* amorphous InGaZnO₄ slab bearing 6.9 OH per square nanometer of surface, band of the bend of OH bonded to two Zn (one mode per cell) at the reacting site before the step O-H* + TiCl4 → O-TiCl3* + HCl, 1.2 nm² supercell: r2SCAN+rVV10 (remark: such values missed their lab check in r2SCAN+rVV10; one small patch, and a learned potential made the glass) harmonic wavenumber 769 cm-1, harmonic wavenumber with D in place of H 578 cm-1
* Cl/Si(100)-(2×1) (two Cl per dimer, one on each atom), one impact of a neutral 25 eV Xe atom, θ = 0°, impact point 0.1 Å from the uppermost Si atom, impact parameter 0.75 Å to an Cl at +1.9 Å and 0.10 Å to an Si at 0 Å relative to the top, Ts = 0 K, depth positive below the highest host atom, negative above: r2SCAN molecular dynamics (remark: one trajectory, not a mean) kinetic energy of the projectile (at 63.2 fs) 8.70 eV, kinetic energy of the projectile (at 81.3 fs) 7.55 eV, kinetic energy of the projectile (at 201.2 fs) 0.07 eV, kinetic energy of the projectile (at 363.2 fs) 2.19 eV, kinetic energy of the projectile (at 459.2 fs) 2.82 eV, kinetic energy of the projectile (at 579.2 fs) 2.85 eV
* rupture of the Si–N linkage of Si(NH₂)(OH)₂-NHSiH₃, a molecular model of silicon nitride, by HF together with H₃PO₄ in aqueous medium, 1 M pre-complexed etchant, +3 explicit H2O, associative route: ωB97M-V/SMD//B3LYP-D4 (remark: this method missed its lab check) Gibbs energy of the third intermediate relative to the separated reactants (adduct, 25 °C) -69.1 kJ/mol, Gibbs energy of the fourth transition state relative to the separated reactants (3 H transfers, 25 °C) -22.0 kJ/mol, Gibbs energy of the fourth intermediate relative to the separated reactants (adduct, 25 °C) -23.7 kJ/mol, Gibbs energy of the fifth transition state relative to the separated reactants (Si-O breaks, 25 °C) -13.4 kJ/mol, Gibbs energy of the fifth intermediate relative to the separated reactants (adduct, 25 °C) -58.8 kJ/mol, Gibbs energy of the product complex relative to the separated reactants (25 °C) -86.8 kJ/mol
* BN (F-43m), defect pair of a Mg atom occupying a B lattice site and a Mg atom occupying a B lattice site, charge 0, spin 1, approx. C2v: r2SCAN on HSE06 geometries (remark: probably depends on the cell's size) net spin on all the B atoms -0.06 electrons, net spin on all the Mg atoms 0.05 electrons, net spin on all the N atoms 2.01 electrons
* SiHCl₃ on the Si-terminated PtSi(011) surface (axes b < a < c) with a precoverage of 5.1 F per nm², 1.58 nm² surface supercell: rev-vdW-DF2 (remark: this method missed its lab check on clean surfaces) adsorption energy (negative if bound) -0.34 eV, change in adsorption energy from the clean surface (positive if weaker) 0.03 eV
* Mo (Im-3m), randomly distributed Sb_Mo substitutional defects, mean over directions with stationary atoms, 3.0 defects for every 100 sites of the host lattice: r2SCAN + Kubo-Greenwood on PBEsol geometries residual resistivity 23.8 μΩ cm, residual resistivity per defect concentration 7.9 μΩ cm per % of sites
* ordered In₀.₅Al₀.₅P (P-4m2), Ir atom occupying an Al lattice site: DD-RSH-CAM (remark: a charge may not be stable) highest stable charge 2 e, lowest stable charge -2 e
* ordered Sc₀.₁₂₅Al₀.₈₇₅N (Cm), interstitial Mn atom, chemically ordered alloy, growth conditions giving the lowest formation energy, Δμ(Mn) = 0 eV with respect to elemental Mn: r2SCAN with HSE06 band edges (remark: a lower state may be missing; the host itself is unstable; the chemical potentials are unsure; an unsure finite-size correction; not checked against measurements) formation energy with Fermi level at valence band top (charge +4) -3.14 eV, formation energy with Fermi level at valence band top (charge +3) -2.38 eV
* corundum-type Ga₂O₃, interstitial Ni atom, q = +2, spin state 2S = 2: r2SCAN meta-GGA distance from Ni to O (the 6 nearest O) 2.02 Å, stretching force constant between Ni and O (the 6 nearest O) 5.5 eV/Å², distance from Ni to Ga (the 2 nearest Ga) 2.31 Å, stretching force constant between Ni and Ga (the 2 nearest Ga) 8.4 eV/Å²
* monoclinic ZrO₂, As atom occupying an O lattice site, oxygen site having 4 zirconium neighbours, mean distance 2.21 Å, excess of spin-up over spin-down worth 1 μB at charge +4 and 0 μB at charge +3: r2SCAN meta-GGA (remark: it has rearranged away from the named sites; one charge is never the lowest (negative U); the host also self-traps holes; such barriers missed their lab check, and real ones can be far lower) classical capture barrier from the configuration-coordinate curves (hole capture at charge +3) 0.01 eV, Marcus capture barrier (hole capture at charge +3) 0.01 eV
* amorphous InGaZnO_x (In/Ga/Zn molar ratio 1/2/1), Zn atom (bonded to 4 O; 3.91 Å from the defect) at an O vacancy holding one H (charge +1; as H on metal; the missing O was bonded to 2 In and 1 Ga; nearest metals Ga at 1.9 Å, In at 2.3 Å, In at 2.3 Å, Zn at 3.0 Å and In at 3.7 Å): r2SCAN meta-GGA (remark: such values missed their lab check; a learned potential made the glass) quadrupole coupling C_Q of ⁶⁷Zn -14.3 MHz, field-gradient asymmetry η 0.83
* α-Al₂O₃ (R-3c), Ni atom occupying an Al lattice site, charge -2, spin 1/2, about C1 symmetry, nucleus: O with 3 Al at 1.79 to 1.90 Å and 1 Ni at 2.24 Å, 2.24 Å from the atom with the most spin: HSE06 hybrid DFT isotropic ¹⁷O hyperfine coupling a -25.7 MHz, axial ¹⁷O hyperfine coupling b (A∥ = a + 2b) -4.20 MHz, quadrupole coupling eQVzz/h of ¹⁷O 2.49 MHz, field-gradient asymmetry η 0.75, net spin on the atom (in its Voronoi cell) 0.022 electrons, net s spin on the atom (in its PAW sphere) 0.003 electrons
* aqueous conversion of [Fe(NO3)2(H2O)3] (pentagonal bipyramidal, quintet, ligand bound by 4 O) to [Fe(NO3)2(H2O)2] (octahedral, quintet, ligand bound by 4 O), balanced by liquid water; ligand, in any protonation state: nitrate: r2SCAN-D4/SMD//B3LYP-D4 with no outer waters (remark: not checked against measurements) standard Gibbs energy change at 25 °C 20.7 kJ/mol
* ordered Hf₀.₅Zr₀.₅O₂ (Pc), defect pair of a Ti atom occupying a Hf lattice site and a La atom occupying a Zr lattice site, polar orthorhombic phase, Hf and Zr in alternate (001) planes, charge 0, spin 1/2, about C1 symmetry, nucleus: Zr with 7 O at 2.03 to 2.29 Å, 2.17 Å from the atom with the most spin: r2SCAN on HSE06 geometries (remark: a lower, rearranged state exists; the isotropic part lacks core polarization; in a test radical the isotropic part was over 25% off the all-electron value) axial ⁹¹Zr hyperfine coupling b (A∥ = a + 2b) -0.46 MHz
* AlN(0001) with NH₃ adsorbed on a quarter of the first-layer Al atoms and NH₂ on all the others, F atom (in ClF, which has no bond to the surface; bonded to Cl) of reacted ClF3 (split into ClF2 (with no bond to the surface) and F (on H)), adsorbed at a surface density of 1.00 × 10¹⁴ per cm²: PBEsol ΔSCF on r2SCAN+rVV10 geometries (remark: not checked against measurements; the slab has an unscreened polarization field; other products may be lower; less sure, as electrons probably drifted into a level that the hole pulls down) core-level F 1s binding-energy shift (relative to F bonded to Cl in gaseous ClF3, a mean over 3 such atoms) -5.03 eV
* adsorbed AlH(CH₃)₂ splitting into adsorbed AlH(CH₃) and adsorbed CH₃ on the Al-terminated (110) facet of Al₃Ta, precovered with 8.6 CH₃O nm⁻², 1.4 nm² surface supercell: rev-vdW-DF2 (remark: this method puts whole depositions too far uphill; the surface itself rearranges; the layer rearranges into a higher form than its reference, and a lower one may exist; an adsorbed state may be short-lived; the layer rearranges into a lower form than its reference; the layer has a lower arrangement that the search missed) reaction energy (each species adsorbed separately) 0.03 eV
* bixbyite In₂O₃ (Ia-3), defect pair of an O self-interstitial and a Ti atom occupying an In lattice site, charge +2, spin 1/2, on the In site with 6 O at a mean 2.19 Å, about C1 symmetry, nucleus: O with 1 O at 1.31 Å, 1 Ti at 2.13 Å and 1 In at 2.27 Å, part of the defect and with the most spin: DD-PBE0 on HSE06 geometries (remark: the sign means little, as η is near 1) quadrupole coupling eQVzz/h of ¹⁷O -13.0 MHz
* 4H-SiC, defect pair of a missing Si atom and a S atom occupying a C lattice site, 4H polytype, charge +1, spin 3/2, on the hexagonal site of Si and the quasi-cubic site of C, about Cs symmetry, nucleus: S with 3 Si at 2.19 to 2.20 Å, part of the defect, 3.01 Å from the atom with the most spin: r2SCAN on HSE06 geometries (remark: a state with opposed spins is lower; the ground state is unsure; the isotropic part lacks core polarization) isotropic ³³S hyperfine coupling a 30.0 MHz, axial ³³S hyperfine coupling b (A∥ = a + 2b) 2.52 MHz
* hydrolysis of the Si–O bond in the SiO₂ cluster model Si(OH)₃-OSi(OSiH₃)₃ by H2O in aqueous solution, pure water, 3 explicit water molecules added, via the associative pathway: ωB97M-V/SMD//B3LYP-D4 (remark: this method missed its lab check; the change with temperature is unreliable) Gibbs energy barrier at 80 °C (largest rise from the reactants or any minimum reached first) 88.8 kJ/mol, log10 of the Eyring rate per bond in s⁻¹ (80 °C, in pure water) -0.3, Gibbs energy barrier at 160 °C (largest rise from the reactants or any minimum reached first) 105.9 kJ/mol, log10 of the Eyring rate per bond in s⁻¹ (160 °C, in pure water) 0.2
* (101)-oriented alpha-cristobalite SiO₂ with 4.9 Q3 Si-OH surface sites per nm², band of the C-C stretch of CH3 bonded to C (mixed with the rock of CH3 bonded to C; antisymmetric N-C stretch of CH2 bonded to C and N; the 3rd highest in wavenumber of 3 such; one mode per cell) at the reacting site after the step O-H* + SiMe3(NEt2) → O-SiMe2(NEt2)* + CH4, 1.6 nm² supercell: rev-vdW-DF2 (remark: not checked against measurements; the product may have lower forms) infrared intensity (per cell, field normal to the surface) 20 km/mol
* orthorhombic-phase Hf₀.₅Zr₀.₅O₂ with TiN(111) top and bottom electrodes and 5.6 O atoms added per nm², O atom (bonded to 2 Hf at 2.02 to 2.15 Å and 1 Zr at 2.03 Å; 3.1 Å from the defect's centre; 4.2 Å into the orthorhombic Hf0.5Zr0.5O2 from the electrode's outer plane that the polarization points away from) at Si on Zr's site (3.2 Å into the orthorhombic Hf0.5Zr0.5O2 from the electrode's outer plane that the polarization points away from) in a stack: LAK ΔSCF on r2SCAN geometries (remark: atoms' shifts narrowly missed their lab check; one small model of the interface; the oxide has a head-to-head domain wall) core-level O 1s binding-energy shift (relative to the same atom without the defect) -0.52 eV
* gaseous InMe2(AsH3), name: (arsine)dimethylindium: binary-encounter-Bethe (BEB) theory on G0W0 levels//ωB97X-D3(BJ) (remark: not checked against measurements) electron-impact ionization rate coefficient (Maxwellian electrons, kT = 2 eV) 1.4e-15 m³/s, electron-impact ionization rate coefficient (Maxwellian electrons, kT = 3 eV) 7.3e-15 m³/s, electron-impact ionization rate coefficient (Maxwellian electrons, kT = 5 eV) 3.4e-14 m³/s, electron-impact ionization rate coefficient (Maxwellian electrons, kT = 10 eV) 1.4e-13 m³/s
* an extra C atom in amorphous WN, in one cell, at the highest saddle of the easiest endless path, with nearby atoms W 1.92, N 1.94, W 1.98, W 2.14 Å away, without zero-point energy: PBEsol on rescaled r2SCAN geometries (remark: not checked against measurements; a cell of the glass isn't fully settled; the settled glass's own saddles weren't calculated, which makes the barrier unsure; for H in metallic glasses such barriers are mostly above the measured ones; a learned potential made the glass) activation energy of permeation (per atom, from diamond) 3.05 eV
* the aqueous conversion of [MnI(H2O)5]⁺ (octahedral, sextet) to [MnI(H2O)4]⁺ (trigonal bipyramidal, sextet), balanced by liquid water: LC-ωPBE-D3(BJ)/SMD//B3LYP-D4 with no outer waters (remark: not checked against measurements) standard Gibbs energy change at 25 °C 8.7 kJ/mol